PBEsol gives a (001) slab of CoPd5ZnS2 (space group I-4m2) (non-spin-polarized) a surface energy γ of 0.71 J m⁻².
PBEsol gives a (11-20) slab of Sc2Mn3Co (space group P63/mmc) (non-spin-polarized) a surface energy γ of 2.53 J m⁻².